When hexagonal PrCuSn (P63/mmc) is calculated with r2SCAN, the hyperbolic bandwidth is 0.06 eV and the mean imaginary dielectric constant ε₂ due to interband transitions at wavelengths of 800 to 2500 nm is 28.

When Mg3Rh4Ge (P4/mmm) is calculated with r2SCAN, the hyperbolic bandwidth is 0.00 eV and the mean imaginary dielectric constant ε₂ due to interband transitions at wavelengths of 800 to 2500 nm is 19.

When SrNiZn (P-6m2) is calculated with r2SCAN, the hyperbolic bandwidth is 0.00 eV and the mean imaginary dielectric constant ε₂ due to interband transitions at wavelengths of 800 to 2500 nm is 22.

We ran r2SCAN on Sc4Pt3Ag (R-3m) and found that its hyperbolic bandwidth is 0.00 eV and its mean imaginary dielectric constant ε₂ due to interband transitions at wavelengths of 800 to 2500 nm is 28.

We ran r2SCAN+rVV10 on orthorhombic Ba3Ta2S7 (Cmmm) and found that its hyperbolic bandwidth is 0.33 eV and its mean imaginary dielectric constant ε₂ due to interband transitions at wavelengths of 800 to 2500 nm is 5.7.

We ran r2SCAN on orthorhombic Mg3Zn5 (Cmmm) and found that its hyperbolic bandwidth is 0.00 eV and its mean imaginary dielectric constant ε₂ due to interband transitions at wavelengths of 800 to 2500 nm is 66.

When tetragonal Y3Pd2Au (P4/mmm) is calculated with r2SCAN, the hyperbolic bandwidth is 0.00 eV and the mean imaginary dielectric constant ε₂ due to interband transitions at wavelengths of 800 to 2500 nm is 16.

When orthorhombic AgZrSnS4 (Imma) is calculated with r2SCAN, the hyperbolic bandwidth is 0.16 eV and the mean imaginary dielectric constant ε₂ due to interband transitions at wavelengths of 800 to 2500 nm is 1.3.

When BaCa5Mg4 (P4/mmm) is calculated with r2SCAN, the hyperbolic bandwidth is 0.00 eV and the mean imaginary dielectric constant ε₂ due to interband transitions at wavelengths of 800 to 2500 nm is 20.

When monoclinic Y3CS2 (C2/m) is calculated with r2SCAN, the hyperbolic bandwidth is 0.00 eV and the mean imaginary dielectric constant ε₂ due to interband transitions at wavelengths of 800 to 2500 nm is 1.1.

We ran r2SCAN on Y2Co3Ga (P63/mmc) and found that its hyperbolic bandwidth is 0.00 eV and its mean imaginary dielectric constant ε₂ due to interband transitions at wavelengths of 800 to 2500 nm is 41.

When monoclinic La6Pt2In (C2/m) is calculated with r2SCAN, the hyperbolic bandwidth is 0.00 eV and the mean imaginary dielectric constant ε₂ due to interband transitions at wavelengths of 800 to 2500 nm is 45.